DFT results

Al4NPAs2 in P-4m2, No. 115 by DFT (r2SCAN) -> volume 18.4 Å^3/atom
Sr2Sc2O5 in Pbam, No. 55, at 6 GPa by DFT (PBEsol) -> volume 13.4 Å^3/atom
Nb8Sn3AuC4 in Imm2, No. 44 by r²SCAN+SOC -> density of states within about 0.4 eV of the Fermi energy 0.484 states/eV per atom
Sc4AgMg2In in R-3m, No. 166 by PET-OMat-S (machine-learned potential) -> lowest ω_opt(Γ) (< 0 if imaginary) 65.54 cm⁻¹
C2H7N3S2 in P-1, No. 2, at 3 GPa by PBEsol+D3 (remark: doubtful: the cell may not be fully relaxed) -> calculated bandgap energy 1.30 eV
Ni12AlP3 in P4/mmm by vdW-DF-C09 -> density of states within about 0.4 eV of the Fermi energy 0.753 states/eV per atom
Ta3Nb4Ru6 in R-3m, No. 166 by PET-OMat-S (machine-learned potential) -> ΔEf -0.20 eV atom⁻¹
ε-molybdenum trioxide by rev-vdW-DF2 (remark: doubtful: two programs disagree under rev-vdW-DF2) -> electron effective mass m* 0.99 m₀
Sc2ZrAs3 in I4/mmm, No. 139 by PET-OMat-S (machine-learned potential) -> volume 20.5 Å^3/atom
Mg3Au2Zn in Cmmm, No. 65, -3% uniaxial strain along [010] by DFT (r2SCAN) -> cell parameter a 4.465 Å, unit-cell parameter b 13.11 Å, c lattice constant 3.512 Å, calculated density 8.599 g/cm³, mean nearest-neighbor separation 2.790 Å, minimum first-shell distance around Au 2.753 Å
V3B2 in P4/mbm, -1.6% biaxial strain in the (001) plane by DFT (PBEsol) (remark: doubtful: two programs disagree under PBEsol) -> reflectivity at 589 nm 48.77 %, 589 nm extinction coefficient 2.655, 193 nm extinction coefficient 2.525
plutonium monoantimonide in P63/mmc, No. 194 by DFT (PBEsol) (remark: without LO-TO splitting) -> maximum zone-center phonon frequency (no LO-TO splitting) 132 cm⁻¹